Calculated properties

Q: What does MACE-MPA-0 (machine-learned potential) give for La4Ag2PbGa [R-3m] (+1.2% uniaxial strain along [11-20])?
A: The elastic strain energy is 0.594 meV atom⁻¹ and the uniaxial stress σ (positive in tension) is 0.551 GPa.

Task: estimate the DFT (PBEsol) result for Cr₂CuIO₆ [R3, No. 146].
Answer: magnetic moment 0.60 μB/atom

Q: What does DFT (PBEsol) give for Cu₃Au₂Ca₂ [C2/m, No. 12]?
A: The average volume per atom is 18.5 Å³/atom.

Q: What does DFT (LDA) give for In₅Au₃Ag₃Pd [P3m1, No. 156]?
A: The calculated VBM–CBM gap is 0.00 eV.

Q: What does PET-OMat-S (machine-learned potential) give for Na₂Zn₂GeSn [P6̄m2, No. 187]?
A: The average volume per atom is 21.2 Å³/atom.

Task: estimate the hybrid DFT (HSE06) result for RbKZnS [F-43m] (remark: without LO-TO splitting).
Answer: highest-frequency Γ mode without LO–TO splitting 115 cm-1

Task: estimate the DFT (r2SCAN) result for CuNi₇N₂ [P4/mmm, No. 123].
Answer: DOS within ~0.2 eV of EF 0.941 states/eV per atom, spin polarization P close to the Fermi level -60.83 % and largest local spin magnetic moment μ_spin 1.056 μB

Q: What does hybrid DFT (HSE06) give for FeSc₂CaS₆ [R3̄, No. 148]?
A: The magnetic moment is 0.20 μB/atom.